CCSD(T)//ωB97X-D3(BJ) predicts that gaseous AsOF (name: fluorooxoarsenic) (remark: not checked against measurements) has a vertical ionization energy of 11.81 eV, an adiabatic ionization energy of 11.45 eV, a vertical electron affinity of 0.97 eV, an adiabatic electron affinity of 1.22 eV and an anion vertical electron detachment energy (VEDE) of 1.37 eV.

B2GP-PLYP-D3(BJ)//ωB97X-D3(BJ) gives gaseous TiF(NMe2) (name: (dimethylamido)fluorotitanium) (remark: not checked against measurements) a vertical ionization energy of 6.67 eV and an adiabatic ionization energy of 6.48 eV.

CCSD(T)//ωB97X-D3(BJ) gives gaseous MoF3Cl3 (name: trichlorotrifluoromolybdenum) (remark: not checked against measurements) a vertical ionization energy of 11.65 eV and an adiabatic ionization energy of 10.72 eV.

PBE0-D3(BJ)//ωB97X-D3(BJ) predicts that gaseous MoCpCl2 (name: dichloro(cyclopentadienyl)molybdenum) (remark: not checked against measurements) has a vertical ionization energy of 7.56 eV, an adiabatic ionization energy of 7.22 eV, a vertical electron affinity of 1.42 eV, an adiabatic electron affinity of 1.62 eV and an anion vertical electron detachment energy (VEDE) of 1.79 eV.

r2SCAN-D4//ωB97X-D3(BJ) predicts that gaseous InH2(SMe) (name: dihydrido(methanethiolato)indium) (remark: not checked against measurements) has a vertical ionization energy of 8.88 eV, an adiabatic ionization energy of 8.39 eV, a vertical electron affinity of 0.27 eV, an adiabatic electron affinity of 0.83 eV and an anion vertical electron detachment energy (VEDE) of 1.56 eV.

CCSD(T)//ωB97X-D3(BJ) predicts that gaseous Pt(PMe3) (name: (trimethylphosphine)platinum) (remark: not checked against measurements) has a vertical ionization energy of 7.34 eV and an adiabatic ionization energy of 7.14 eV.

B2GP-PLYP-D3(BJ)//ωB97X-D3(BJ) predicts that gaseous RuI (name: ruthenium monoiodide) (remark: not checked against measurements) has a vertical ionization energy of 7.80 eV, an adiabatic ionization energy of 7.79 eV and an adiabatic electron affinity of 1.55 eV.

r2SCAN-D4//ωB97X-D3(BJ) predicts that gaseous MoOF (name: fluorooxomolybdenum) (remark: not checked against measurements) has a vertical ionization energy of 8.73 eV, an adiabatic ionization energy of 8.61 eV, a vertical electron affinity of 1.04 eV, an adiabatic electron affinity of 1.09 eV and an anion vertical electron detachment energy (VEDE) of 1.11 eV.

PBE0-D3(BJ)//ωB97X-D3(BJ) predicts that gaseous ReO3Br (name: bromotrioxorhenium) (remark: not checked against measurements) has a vertical ionization energy of 11.76 eV, an adiabatic ionization energy of 11.67 eV, a vertical electron affinity of 1.60 eV, an adiabatic electron affinity of 1.97 eV and an anion vertical electron detachment energy (VEDE) of 2.61 eV.

ωB97M-V//ωB97X-D3(BJ) gives gaseous SiCl(NH2)2 (name: diamidochlorosilicon) (remark: not checked against measurements) a vertical ionization energy of 7.67 eV, an adiabatic ionization energy of 6.05 eV, a vertical electron affinity of 0.71 eV, an adiabatic electron affinity of 1.67 eV and an anion vertical electron detachment energy (VEDE) of 2.85 eV.

B2GP-PLYP-D3(BJ)//ωB97X-D3(BJ) predicts that gaseous MoCl4(OiPr) (name: tetrachloro(isopropoxo)molybdenum) (remark: not checked against measurements) has a vertical ionization energy of 8.31 eV, a vertical electron affinity of 2.77 eV, an adiabatic electron affinity of 3.36 eV and an anion vertical electron detachment energy (VEDE) of 3.60 eV.

ωB97M-V//ωB97X-D3(BJ) gives gaseous TaO(OH) (name: hydroxooxotantalum) (remark: not checked against measurements; spin-contaminated) a vertical ionization energy of 7.77 eV, an adiabatic ionization energy of 7.65 eV, a vertical electron affinity of 0.96 eV, an adiabatic electron affinity of 1.20 eV and an anion vertical electron detachment energy (VEDE) of 1.47 eV.

B2GP-PLYP-D3(BJ)//ωB97X-D3(BJ) predicts that gaseous BHBr2 (name: dibromoborane) has a vertical ionization energy of 10.84 eV and an adiabatic ionization energy of 10.48 eV.

B2GP-PLYP-D3(BJ)//ωB97X-D3(BJ) predicts that gaseous RuCpH(CO) (name: carbonyl(cyclopentadienyl)hydridoruthenium) (remark: not checked against measurements) has a vertical ionization energy of 7.77 eV, an adiabatic ionization energy of 7.35 eV, a vertical electron affinity of 1.21 eV, an adiabatic electron affinity of 1.54 eV and an anion vertical electron detachment energy (VEDE) of 1.89 eV.

CCSD(T)//ωB97X-D3(BJ) predicts that gaseous Si(allyl)Cl3 (name: (allyl)trichlorosilane) (remark: not checked against measurements) has a vertical ionization energy of 9.97 eV, an adiabatic ionization energy of 9.38 eV, an adiabatic electron affinity of 0.31 eV and an anion vertical electron detachment energy (VEDE) of 2.55 eV.

PBE0-D3(BJ)//ωB97X-D3(BJ) predicts that gaseous FeCl(CO)4 (name: tetracarbonylchloroiron) (remark: not checked against measurements) has a vertical ionization energy of 8.44 eV.

ωB97M-V//ωB97X-D3(BJ) gives gaseous Se(OH)(OMe) (name: hydroxo(methoxo)selenium) (remark: not checked against measurements) a vertical ionization energy of 8.92 eV, an adiabatic ionization energy of 8.45 eV and an adiabatic electron affinity of 0.69 eV.

ωB97M-V//ωB97X-D3(BJ) predicts that gaseous SiBrI (name: bromoiodosilylene) has a vertical ionization energy of 9.26 eV and an adiabatic ionization energy of 8.99 eV.

PBE0-D3(BJ)//ωB97X-D3(BJ) predicts that gaseous AlH3(NMe3) (name: trihydrido(trimethylamine)aluminium) (remark: not checked against measurements) has a vertical ionization energy of 9.52 eV and an adiabatic ionization energy of 8.44 eV.

PBE0-D3(BJ)//ωB97X-D3(BJ) predicts that gaseous Hf(NMe2)(OEt) (name: (dimethylamido)(ethoxo)hafnium) (remark: not checked against measurements) has a vertical ionization energy of 6.02 eV and an adiabatic ionization energy of 5.69 eV.

r2SCAN-D4//ωB97X-D3(BJ) predicts that gaseous B(NH3) (name: ammineboron) (remark: not checked against measurements; the neutral has a lower form) has a vertical ionization energy of 6.26 eV, an adiabatic ionization energy of 6.19 eV and an adiabatic electron affinity (AEA) with the anion as a loose complex of fragments of 3.56 eV.

ωB97M-V//ωB97X-D3(BJ) gives gaseous Ru(allyl)(CO) (name: (allyl)(carbonyl)ruthenium) (remark: not checked against measurements) a vertical ionization energy of 7.55 eV and an adiabatic ionization energy of 6.96 eV.

PBE0-D3(BJ)//ωB97X-D3(BJ) predicts that gaseous MoBr5 (name: molybdenum pentabromide) (remark: not checked against measurements) has a vertical ionization energy of 8.77 eV, a vertical electron affinity of 3.45 eV, an adiabatic electron affinity of 4.12 eV and an anion vertical electron detachment energy (VEDE) of 4.13 eV.

PBE0-D3(BJ)//ωB97X-D3(BJ) predicts that gaseous SnH3I (name: trihydridoiodotin) (remark: not checked against measurements) has a vertical ionization energy of 9.43 eV, an adiabatic ionization energy of 9.13 eV and an adiabatic electron affinity of 0.97 eV.